First-principles data

- Ru(0001), with a quarter layer of O in hcp hollows (2×2), band of the Ru-F stretch of F bonded to Ru and W (mixed with the skeletal bend at W bonded to five F and O; 2 modes per cell) at the reacting site after the step WF6 → WF5* + F*, 1.0 nm² cell: DFT-PBEsol (remark: not checked against measurements; the product may have lower forms) per-cell infrared absorption intensity for light polarized normal to the surface 1.5 km/mol
- H-decorated V_N near the interface between SiO2 and the polar GaN surfaces, SiO2/GaN interface 1, gallium-polar (0001) orientation of the GaN, 1.3 Å into the GaN: DFT (r2SCAN) (remark: one site in one model; shallow levels aren't counted; the passivant doesn't stay bonded at the defect; includes a wider rearrangement of the stack; its depth differs with its charge) q(EF = E_VBM), GaN 4 e, stable charge state at the CBM of GaN 0.00 e
- added fluorine atom in amorphous W64B20N16, one simulation box, in the deepest energy well, surrounded by W at 2.10, 2.38 and 2.39 Å: DFT (r2SCAN) (remark: a most stable site has a host atom moved to another place, and a lower one may have been missed; a learned potential made the glass) ν_min of the three F modes (host fixed) 144 cm⁻¹, frozen-host F vibrational frequency ν2 (second of three in ascending order) 227 cm⁻¹, fluorine vibrational wavenumber in the fixed host (highest of three modes) 393 cm⁻¹
- ZnTe [F-43m], interstitial H, charge -1, C2v symmetry, local vibrational mode: the 3rd highest of 4, a bend or wag of H across its bonds to Zn and Zn: DFT (r2SCAN) proportion of the vibrational mode's kinetic energy localised on the hydrogen of the defect 0.99, displacement angle θ relative to ⟨110⟩ (defect H) 0 degrees
- W(110) with 0.9 F per nm² on its terrace, etch step *WO + *F → WOF(g) (the W is an adatom, and takes F from the terrace), 1.13 nm² cell: rev-vdW-DF2//r2SCAN+rVV10 (remark: not checked against measurements; the open-shell product is less sure) ΔE_des of the volatile product from its most stable adsorbed configuration located 6.35 eV
- zinc-blende GaAs [F-43m], Be on the Ga site neighboring an As vacancy, charge -1, spin 1/2, about Cs symmetry, nucleus: Ga with 4 As at 2.45 to 2.46 Å, 4.14 Å from the atom with the most spin: r2SCAN on HSE06 geometries (remark: this charge is never the stable one) integrated spin magnetization in the atom's Voronoi volume 0.025 electrons
- (101)-oriented α-cristobalite SiO2 with a single-silanol surface concentration of 4.9 × 10¹⁴ cm⁻², surface O atom (bonded to Si, and to Ta of the adsorbate; 0.3 Å below the adsorbate-free surface's top heavy atom) beside the adsorbed product of the step O-TaCl4* + NH3 → O-TaCl3(NH2)* + HCl (earlier: TaCl5 binds at O-H and loses Cl as HCl), adsorbed at an areal density of 0.61/nm²: r2SCAN ΔSCF on r2SCAN+rVV10 geometries (remark: its lab check passed, but had no case like this; the product may have lower forms) O 1s BE (vs. E_vac of the adsorbate-free surface, one-point calibration to experiment) 537.49 eV, ΔEB(O 1s) relative to the substrate line -0.48 eV, initial-state part of BE(O 1s) − BE(substrate O 1s) 0.47 eV, final-state relaxation term in BE(O 1s) − BE(substrate O 1s) -0.95 eV
- zinc-blende GaP [F-43m], S on the P site neighboring S on the P site, charge +1, spin 1/2, about C2v symmetry, nucleus: P with 4 Ga at 2.35 to 2.36 Å, 9.75 Å from the atom with the most spin, mean of 2 alike: DD-PBE0 on HSE06 geometries (remark: this charge is never the stable one; rough, as it's sensitive to the k-mesh; the isotropic part lacks core polarization) isotropic ³¹P hyperfine coupling constant 38.2 MHz, b(³¹P) (A∥ = a + 2b) 1.02 MHz
- amorphous oxide of Ga and Zn in the atomic ratio 1:5, O atom (bonded to 1 Ga and 2 Zn at 1.87 to 2.00 Å), pristine structure from quench run 5: DFT (r2SCAN) (remark: such values missed their lab check; a learned potential made the glass) C_Q (e²qQ/h) of ¹⁷O 5.04 MHz, asymmetry parameter of the nuclear quadrupole interaction 0.31
- gaseous AlFI, name: fluoroiodoaluminium: binary-encounter-Bethe (BEB) theory on G0W0 levels//ωB97X-D3(BJ) (remark: not checked against measurements) total EI cross section (10 eV) 0.148 Å², total EI cross section (12 eV) 0.989 Å², total EI cross section (15 eV) 2.57 Å², total EI cross section (20 eV) 4.89 Å², total EI cross section (30 eV) 7.64 Å², total EI cross section (50 eV) 9.29 Å²
- 2H-MoS2 (P63/mmc) with O on 6.25% of the S sites (2.3×10²¹ cm⁻³), bulk layered crystal, periodic array of neutral dopants, at the undoped r2SCAN+rVV10 lattice, no spin-orbit coupling: r2SCAN on r2SCAN+rVV10 geometries (remark: not checked against measurements) conduction valley energy at K relative to the CB edge, undoped host 0.065 eV, change in the K-point conduction valley energy measured from the band edge due to doping -0.199 eV
- single Al adatom on 1L-MoSe2: rev-vdW-DF2 (remark: the same calculation in r2SCAN+rVV10 missed its lab check on metal adatoms) E_ads (vs. isolated atom, negative = bound) -1.367 eV
- gas-phase reaction Co(acac)2 + SiH2Cl2 → Co(acac)Cl + SiH2ClOC(CH3)(CHC(CH3)(O)), acac: acetylacetonate: transition-state theory with Eckart tunneling on PW6B95-D3(BJ)//ωB97X-D3(BJ) (remark: not checked against measurements) log10 k at 100 °C (high-pressure limit, k in cm³ molecule⁻¹ s⁻¹) -18.7, log10 k at 200 °C (high-pressure limit, k in cm³ molecule⁻¹ s⁻¹) -18.0, log10 k at 300 °C (high-pressure limit, k in cm³ molecule⁻¹ s⁻¹) -17.5, log10 k at 400 °C (high-pressure limit, k in cm³ molecule⁻¹ s⁻¹) -17.2
- HfO2 [Pca21], Sc on the Hf site neighboring Si on the Hf site, charge 0, spin 1/2, about C1 symmetry, nucleus: Hf with 7 O at 2.03 to 2.29 Å, 4.77 Å from the atom with the most spin: hybrid DFT (HSE06) (remark: a lower, rearranged state exists; the electron may be partly the host's own; the isotropic part lacks core polarization) principal component of A(¹⁷⁷Hf) with the smallest absolute value 1.46 MHz, principal component of A(¹⁷⁷Hf) with the second-largest magnitude 1.48 MHz, largest-magnitude principal value of the ¹⁷⁷Hf hyperfine tensor 2.41 MHz
- ZrO2(-111) (monoclinic, clean surface), surface Zr atom (bonded to 6 O, and to N of the adsorbate; 1.3 Å below the adsorbate-free surface's top heavy atom) beside intact adsorbed SiH2(NEt2)2, adsorbed at an areal density of 0.75/nm²: r2SCAN on r2SCAN+rVV10 geometries ground-state QTAIM charge of Zr 2.64 e, Bader charge of Zr with the core hole (hole charge included) 2.65 e
- single P atom on a pristine freestanding 1H-WSe2 monolayer, at the TS for diffusion through the layer: HSE06-D3(BJ) on r2SCAN+rVV10 geometries (remark: bonds of the sheet break open) magnetic moment from the integrated net spin density 1 μ_B, computed band gap at Γ for a periodic sheet of 81 atoms 0.63 eV